When a lone Nb ad-atom on Ta(110) is calculated with RPBE (remark: the same calculation in r2SCAN+rVV10 missed its lab check on barriers; functionals disagree on its spin), the hopping diffusion barrier in the easiest direction is 0.455 eV. When Al/ZrN(100) (single adatom, bare surface) is calculated with rev-vdW-DF2 (remark: the same calculation in r2SCAN+rVV10 missed its lab check on barriers; the program warned about an electronic state), the hopping diffusion barrier in the easiest direction is 1.043 eV.